DFT results

## RaSnCl₆ in R-3, No. 148
PBEsol results
atomic volume: 26.4 Å³/atom